Computed values

Formula; Space group; System; Method; Remark; Electron effective mass [mₑ]
monoclinic LuO₇ScSi₂; C2; strained +5.4% in shear between [010] and [001]; DFT (r2SCAN); -; 2.33
tetragonal BiBrO; P4/nmm; under biaxial strain of +2.4% in the (001) plane, other dimensions fixed; DFT (LDA); -; 0.38
h-BN; -; uniaxially strained by -2% along [112̄0]; GFN1-xTB (tight binding); -; 0.71
tetragonal InLiMg₆O₈; P4/mmm; biaxially strained by -0.75% in the (110) plane; DFT-PBE; -; 0.39
trigonal Ga₄SSe₃; P3m1; -; PBE+D3(BJ); -; 0.13
trigonal MgSe₂Zn; P3m1; uniaxially strained by +2.25% along [112̄0]; DFT (r2SCAN); -; 0.16
GeSi2; P-3m1; +2% biaxial strain in the (0001) plane, other dimensions held; DFT (r2SCAN); -; 0.28
tetragonal HfLaLiO₆Zr; I4̄; -; DFT-PBE; doubtful; 1.10